Within r2SCAN+rVV10 shifted to the HSE06 gap, Ag2PbCl4 (space group C2/m) is found to have a refractive index n at 589 nm for polarisation normal to (100) of 2.00, a refractive index at 589 nm for light polarized along b of 2.07 and an index of refraction along c at a wavelength of 589 nm of 2.09.

Ba3Al2Si2 (space group Immm) was studied in DFT (r2SCAN), where its Im ε_inter at ħω = 0.5 eV equals 6.8, its Im ε_inter at ħω = 0.75 eV equals 7.0, its Im ε_inter at ħω = 1 eV equals 11, its Im ε_inter at ħω = 1.25 eV equals 11, its Im ε_inter at ħω = 1.5 eV equals 11 and its Im ε_inter at ħω = 2 eV equals 12.

LaZn3Si2 (space group C2/m) was studied in DFT (r2SCAN), where its Im ε_inter at ħω = 3 eV equals 21 and its Im ε_inter at ħω = 5 eV equals 7.5.

Rh3ZnGa2 (space group P4/mmm) was studied in DFT (r2SCAN), where its volume per atom equals 13 Å³ per atom.

RbAgBiBr6 (space group C2) was studied in r2SCAN+rVV10, where its largest sphere-integrated spin magnetisation equals 0.32 μB.

Mn2NiIr (space group I-4m2) was studied in DFT (r2SCAN), where its Im ε_inter at ħω = 3 eV equals 22 and its Im ε_inter at ħω = 5 eV equals 7.2.

Na5OsO6 (space group C2/m) was studied in DFT (r2SCAN), where its magnetic moment per atom equals 0.0 μB per atom.

Rb2BaCu2H6 (space group C2/m) was studied in DFT (r2SCAN), where its m_e* equals 0.55 m0.

YMnGe (space group Pnma) was studied in DFT (r2SCAN), where its reflectance at a wavelength of 450 nm equals 43 %, its reflectance at a wavelength of 550 nm equals 47 %, its reflectance at a wavelength of 633 nm equals 48 % and its reflectance at a wavelength of 650 nm equals 48 %.

Within hybrid DFT (HSE06), Cs3RbHg2Sn2 (space group Pm) is found to have a calculated energy gap of 0.7 eV.

TaSe5 (space group Cmcm) was studied in r2SCAN+rVV10, where its volume per atom equals 25 Å³ per atom.

Pt5TlP (space group P4/mmm) was studied in DFT (r2SCAN), where its enthalpy of formation equals -0.3 eV atom⁻¹.

Within DFT (r2SCAN), K3SiH7 (space group C2/m) is found to have a volume per atom of 15 Å³ per atom.

Within hybrid DFT (HSE06), Cs3PrHo2S6 (space group C2/m) (remark: 4f levels left out) is found to have a calculated energy gap of 3.0 eV.

Na2Sn5Br12 (space group C2/m) was studied in r2SCAN+rVV10, where its average net Bader charge per Na atom equals 0.87 e, its average net Bader charge per Sn atom equals 1.19 e and its average net Bader charge per Br atom equals -0.64 e.

TiGe (space group Cmcm) was studied in DFT (r2SCAN), where its calculated energy gap equals 0.0 eV.